AlN, nearest-neighbor Y_Al–V_N pair, charge +2, spin 1/2, about Cs symmetry, nucleus: Al with 3 N at 1.82 to 1.85 Å, with the most spin, mean of 2 alike by DD-PBE0 on HSE06 geometries → ²⁷Al nuclear quadrupole coupling constant (NQCC) 22.8 MHz, N↑ − N↓ in the atom's Voronoi cell 0.230 electrons
α-Al2O3 (R-3c), nearest-neighbor Cl_O–Hf_Al pair, charge +1, spin 1/2, about C1 symmetry, nucleus: Al with 5 O at 1.77 to 2.04 Å and 1 Cl at 2.13 Å, 4.06 Å from the atom with the most spin by r²SCAN on HSE06 geometries → ²⁷Al nuclear quadrupole coupling constant (NQCC) -6.00 MHz, N↑ − N↓ in the atom's Voronoi cell 0.017 electrons